When YPtGe (Pnma) is calculated with DFT (r2SCAN) (remark: metallic, and in good metals electrons carry most of the heat), the bulk-to-shear modulus ratio is 2.18, the compressional wave velocity is 4.55 km s⁻¹, the transverse sound velocity is 2.43 km s⁻¹, the mean acoustic wave velocity is 2.71 km s⁻¹, the Debye temperature is 301 K and the minimum lattice contribution to the thermal conductivity is 0.73 W/(m K).
Experiment gives Cu2GeS3 (Cc) a Debye temperature of 254 K (300 K). Experiment gives Cu2GeS3 (high-temperature cubic, F-43m) a longitudinal speed of sound of 5.66 km/s (polycrystal, ultrasonic). When copper germanium sulfide (Cu2GeS3) (P31m) is calculated with DFT (r2SCAN) (remark: metallic, and in good metals electrons carry most of the heat), the bulk-to-shear modulus ratio is 3.82, the compressional wave velocity is 4.77 km s⁻¹, the transverse sound velocity is 2.10 km s⁻¹, the mean acoustic wave velocity is 2.37 km s⁻¹, the Debye temperature is 267 K and the minimum lattice contribution to the thermal conductivity is 0.71 W/(m K).
We ran r2SCAN+rVV10 on CaIn2Se4 (I422) and found that its bulk-to-shear modulus ratio is 2.33, its compressional wave velocity is 3.34 km s⁻¹, its transverse sound velocity is 1.75 km s⁻¹, its mean acoustic wave velocity is 1.95 km s⁻¹, its Debye temperature is 193 K and its minimum lattice contribution to the thermal conductivity is 0.42 W/(m K).
We ran DFT (r2SCAN) on KNaAl2O(AsO4)2 (Pnma) and found that its bulk-to-shear modulus ratio is 1.68, its compressional wave velocity is 6.01 km s⁻¹, its transverse sound velocity is 3.46 km s⁻¹, its mean acoustic wave velocity is 3.85 km s⁻¹, its Debye temperature is 489 K and its minimum lattice contribution to the thermal conductivity is 1.3 W/(m K).
When Ba9Nb10O30 (P-1) is calculated with DFT (r2SCAN) (remark: metallic, and in good metals electrons carry most of the heat), the bulk-to-shear modulus ratio is 1.81, the compressional wave velocity is 7.10 km s⁻¹, the transverse sound velocity is 4.01 km s⁻¹, the mean acoustic wave velocity is 4.46 km s⁻¹, the Debye temperature is 552 K and the minimum lattice contribution to the thermal conductivity is 1.5 W/(m K).
When C28H22N2Nd2O18 (P-1) is calculated with r2SCAN+rVV10, the bulk-to-shear modulus ratio is 2.20, the compressional wave velocity is 4.60 km s⁻¹, the transverse sound velocity is 2.45 km s⁻¹, the mean acoustic wave velocity is 2.73 km s⁻¹, the Debye temperature is 380 K and the minimum lattice contribution to the thermal conductivity is 1.2 W/(m K).
We ran DFT (r2SCAN) on CoGaCr4S8 (F-43m) and found that its bulk-to-shear modulus ratio is 2.15, its compressional wave velocity is 6.20 km s⁻¹, its transverse sound velocity is 3.32 km s⁻¹, its mean acoustic wave velocity is 3.71 km s⁻¹, its Debye temperature is 425 K and its minimum lattice contribution to the thermal conductivity is 1.1 W/(m K).
When La2Ir3GaAl4 (P-4m2) is calculated with DFT (r2SCAN) (remark: metallic, and in good metals electrons carry most of the heat), the bulk-to-shear modulus ratio is 5.01, the compressional wave velocity is 4.15 km s⁻¹, the transverse sound velocity is 1.65 km s⁻¹, the mean acoustic wave velocity is 1.87 km s⁻¹, the Debye temperature is 208 K and the minimum lattice contribution to the thermal conductivity is 0.58 W/(m K).
We ran r2SCAN+rVV10 on Sr3As2O (Pbam) and found that its bulk-to-shear modulus ratio is 1.52, its compressional wave velocity is 4.33 km s⁻¹, its transverse sound velocity is 2.56 km s⁻¹, its mean acoustic wave velocity is 2.84 km s⁻¹, its Debye temperature is 291 K and its minimum lattice contribution to the thermal conductivity is 0.63 W/(m K).
When Ca4RhZn (C2/c) is calculated with DFT (r2SCAN) (remark: metallic, and in good metals electrons carry most of the heat), the bulk-to-shear modulus ratio is 2.33, the compressional wave velocity is 3.80 km s⁻¹, the transverse sound velocity is 1.98 km s⁻¹, the mean acoustic wave velocity is 2.22 km s⁻¹, the Debye temperature is 215 K and the minimum lattice contribution to the thermal conductivity is 0.46 W/(m K).
We ran r2SCAN+rVV10 on beryllium telluride (BeTe) (R-3m) and found that its bulk-to-shear modulus ratio is 1.56, its compressional wave velocity is 3.34 km s⁻¹, its transverse sound velocity is 1.97 km s⁻¹, its mean acoustic wave velocity is 2.18 km s⁻¹, its Debye temperature is 226 K and its minimum lattice contribution to the thermal conductivity is 0.49 W/(m K).
When CoRh5Ir2 (I4/mmm) is calculated with DFT (r2SCAN) (remark: metallic, and in good metals electrons carry most of the heat), the bulk-to-shear modulus ratio is 1.71, the compressional wave velocity is 5.90 km s⁻¹, the transverse sound velocity is 3.38 km s⁻¹, the mean acoustic wave velocity is 3.76 km s⁻¹, the Debye temperature is 469 K and the minimum lattice contribution to the thermal conductivity is 1.2 W/(m K).
When ZrCu3Si2 (C2/m) is calculated with DFT (r2SCAN) (remark: metallic, and in good metals electrons carry most of the heat), the bulk-to-shear modulus ratio is 2.26, the compressional wave velocity is 5.99 km s⁻¹, the transverse sound velocity is 3.16 km s⁻¹, the mean acoustic wave velocity is 3.53 km s⁻¹, the Debye temperature is 436 K and the minimum lattice contribution to the thermal conductivity is 1.2 W/(m K).
When La4Ni3Cu (Pmm2) is calculated with DFT (r2SCAN) (remark: metallic, and in good metals electrons carry most of the heat), the bulk-to-shear modulus ratio is 5.04, the compressional wave velocity is 3.07 km s⁻¹, the transverse sound velocity is 1.22 km s⁻¹, the mean acoustic wave velocity is 1.38 km s⁻¹, the Debye temperature is 144 K and the minimum lattice contribution to the thermal conductivity is 0.38 W/(m K).
We ran r2SCAN+rVV10 on BaTe2F10 (C2/c) and found that its bulk-to-shear modulus ratio is 2.15, its compressional wave velocity is 3.34 km s⁻¹, its transverse sound velocity is 1.79 km s⁻¹, its mean acoustic wave velocity is 2.00 km s⁻¹, its Debye temperature is 243 K and its minimum lattice contribution to the thermal conductivity is 0.64 W/(m K).
We ran DFT (r2SCAN) on Sc2Mg2InGa (P-6m2) (remark: metallic, and in good metals electrons carry most of the heat) and found that its bulk-to-shear modulus ratio is 1.43, its compressional wave velocity is 5.45 km s⁻¹, its transverse sound velocity is 3.28 km s⁻¹, its mean acoustic wave velocity is 3.62 km s⁻¹, its Debye temperature is 391 K and its minimum lattice contribution to the thermal conductivity is 0.88 W/(m K).
When TiMnCo2Pt2Al2 (P-4m2) is calculated with DFT (r2SCAN) (remark: metallic, and in good metals electrons carry most of the heat), the bulk-to-shear modulus ratio is 2.01, the compressional wave velocity is 5.47 km s⁻¹, the transverse sound velocity is 2.99 km s⁻¹, the mean acoustic wave velocity is 3.33 km s⁻¹, the Debye temperature is 415 K and the minimum lattice contribution to the thermal conductivity is 1.1 W/(m K).
We ran DFT (r2SCAN) on YMgRhSi2 (C2/m) (remark: metallic, and in good metals electrons carry most of the heat) and found that its bulk-to-shear modulus ratio is 1.92, its compressional wave velocity is 5.91 km s⁻¹, its transverse sound velocity is 3.27 km s⁻¹, its mean acoustic wave velocity is 3.65 km s⁻¹, its Debye temperature is 411 K and its minimum lattice contribution to the thermal conductivity is 0.99 W/(m K).
We ran DFT (r2SCAN) on Hf2TaN4 (Fd-3m) (remark: metallic, and in good metals electrons carry most of the heat) and found that its bulk-to-shear modulus ratio is 2.29, its compressional wave velocity is 5.96 km s⁻¹, its transverse sound velocity is 3.14 km s⁻¹, its mean acoustic wave velocity is 3.51 km s⁻¹, its Debye temperature is 447 K and its minimum lattice contribution to the thermal conductivity is 1.2 W/(m K).
We ran r2SCAN+U on BaCaCrF7 (P2/c) and found that its bulk-to-shear modulus ratio is 2.31, its compressional wave velocity is 4.88 km s⁻¹, its transverse sound velocity is 2.55 km s⁻¹, its mean acoustic wave velocity is 2.86 km s⁻¹, its Debye temperature is 353 K and its minimum lattice contribution to the thermal conductivity is 0.96 W/(m K).
We ran DFT (r2SCAN) on Nb4GeC2P (P-6m2) (remark: metallic, and in good metals electrons carry most of the heat) and found that its bulk-to-shear modulus ratio is 1.81, its compressional wave velocity is 7.15 km s⁻¹, its transverse sound velocity is 4.04 km s⁻¹, its mean acoustic wave velocity is 4.49 km s⁻¹, its Debye temperature is 555 K and its minimum lattice contribution to the thermal conductivity is 1.5 W/(m K).
When AgAu4Zn (C2/m) is calculated with DFT (r2SCAN) (remark: metallic, and in good metals electrons carry most of the heat), the bulk-to-shear modulus ratio is 8.00, the compressional wave velocity is 3.20 km s⁻¹, the transverse sound velocity is 1.05 km s⁻¹, the mean acoustic wave velocity is 1.19 km s⁻¹, the Debye temperature is 138 K and the minimum lattice contribution to the thermal conductivity is 0.45 W/(m K).
When CrSbTe3 (Pnma) is calculated with r2SCAN+rVV10, the bulk-to-shear modulus ratio is 1.74, the compressional wave velocity is 3.05 km s⁻¹, the transverse sound velocity is 1.74 km s⁻¹, the mean acoustic wave velocity is 1.93 km s⁻¹, the Debye temperature is 187 K and the minimum lattice contribution to the thermal conductivity is 0.38 W/(m K).
We ran r2SCAN+U on LiCrGe2O6 (C2/c) and found that its bulk-to-shear modulus ratio is 2.01, its compressional wave velocity is 6.61 km s⁻¹, its transverse sound velocity is 3.62 km s⁻¹, its mean acoustic wave velocity is 4.03 km s⁻¹, its Debye temperature is 538 K and its minimum lattice contribution to the thermal conductivity is 1.5 W/(m K).
When C3H4BrN3O3Pb (Pna21) is calculated with r2SCAN+rVV10, the bulk-to-shear modulus ratio is 2.53, the compressional wave velocity is 3.23 km s⁻¹, the transverse sound velocity is 1.64 km s⁻¹, the mean acoustic wave velocity is 1.84 km s⁻¹, the Debye temperature is 238 K and the minimum lattice contribution to the thermal conductivity is 0.68 W/(m K).
We ran DFT (r2SCAN) on CrPd5Se (P4/mmm) (remark: metallic, and in good metals electrons carry most of the heat) and found that its bulk-to-shear modulus ratio is 3.21, its compressional wave velocity is 4.60 km s⁻¹, its transverse sound velocity is 2.16 km s⁻¹, its mean acoustic wave velocity is 2.43 km s⁻¹, its Debye temperature is 288 K and its minimum lattice contribution to the thermal conductivity is 0.78 W/(m K).
We ran DFT (r2SCAN) on V6Zn2C (P-62m) (remark: metallic, and in good metals electrons carry most of the heat) and found that its bulk-to-shear modulus ratio is 2.09, its compressional wave velocity is 6.62 km s⁻¹, its transverse sound velocity is 3.58 km s⁻¹, its mean acoustic wave velocity is 3.99 km s⁻¹, its Debye temperature is 513 K and its minimum lattice contribution to the thermal conductivity is 1.4 W/(m K).
When β-Cd2(OH)3Cl is calculated with DFT (r2SCAN), the bulk-to-shear modulus ratio is 2.46, the compressional wave velocity is 3.69 km s⁻¹, the transverse sound velocity is 1.89 km s⁻¹, the mean acoustic wave velocity is 2.12 km s⁻¹, the Debye temperature is 262 K and the minimum lattice contribution to the thermal conductivity is 0.72 W/(m K).
We ran DFT (r2SCAN) on Ag3NSeO3 (R3c) and found that its bulk-to-shear modulus ratio is 5.14, its compressional wave velocity is 3.26 km s⁻¹, its transverse sound velocity is 1.28 km s⁻¹, its mean acoustic wave velocity is 1.45 km s⁻¹, its Debye temperature is 176 K and its minimum lattice contribution to the thermal conductivity is 0.53 W/(m K).
When Ba4AgTa3O12 (Im-3m) is calculated with DFT (r2SCAN), the bulk-to-shear modulus ratio is 2.20, the compressional wave velocity is 5.41 km s⁻¹, the transverse sound velocity is 2.88 km s⁻¹, the mean acoustic wave velocity is 3.22 km s⁻¹, the Debye temperature is 392 K and the minimum lattice contribution to the thermal conductivity is 1.0 W/(m K).
We ran DFT (r2SCAN) on LuScO2 (R-3m) (remark: metallic, and in good metals electrons carry most of the heat) and found that its bulk-to-shear modulus ratio is 2.17, its compressional wave velocity is 5.66 km s⁻¹, its transverse sound velocity is 3.02 km s⁻¹, its mean acoustic wave velocity is 3.38 km s⁻¹, its Debye temperature is 400 K and its minimum lattice contribution to the thermal conductivity is 1.0 W/(m K).
When SrGaF5 (C2/c) is calculated with DFT (r2SCAN), the bulk-to-shear modulus ratio is 2.67, the compressional wave velocity is 5.23 km s⁻¹, the transverse sound velocity is 2.62 km s⁻¹, the mean acoustic wave velocity is 2.93 km s⁻¹, the Debye temperature is 350 K and the minimum lattice contribution to the thermal conductivity is 0.94 W/(m K).